Crystal; Symmetry; System; Method; Unit-cell parameter a [angstrom]; Cell parameter along the b axis [angstrom]; c [angstrom]; D_calc [g/cm³]; Average nearest-neighbor distance [angstrom]; Smallest first-neighbour distance of barium [angstrom]
Ba₂O₆TiZr; Amm2, orthorhombic; -1.5% biaxial strain parallel to (001); GGA-PBEsol; 7.942; 5.745; 5.933; 6.254; 2.105; 2.777